{"formula": "Lu4Te3S3", "sg": "Pm", "xc": "LDA", "remark": "doubtful: it includes the strain energy of another functional's geometry", "formation energy referenced to the P21/m phases of Lu2Te3 and Lu2S3 [meV per atom]": 27.45}